Crystal & Symmetry & Functional & Net magnetic moment [μB/atom] \\
\hline
rhombohedral MnFeSe2I & R3m & r2SCAN+rVV10 & 0.0 \\